BaMn2Bi2 [I4/mmm, tetragonal], under biaxial strain of +3.6% in the (100) plane / DFT (PBEsol) / magnetic moment: 0.0 Bohr magnetons per atom
tantalum [Fm-3m, cubic] / DFT (PBE) / average DOS within approximately ±0.2 eV of the Fermi level: 1.227 states/eV per atom / average v_F: 5.522 10⁵ m/s / energy relative to bcc: 238.5 meV/atom
MgZnPI, sheet, +2% uniaxial strain in its plane, at right angles to a shortest lattice vector / HSE06@PBE (remark: doubtful) / EA: 1.9 eV
La2GaAlO6 [P4/mmm, tetragonal], at 2.5 GPa / DFT (PBEsol) / effective mass of electrons: 0.52 m_e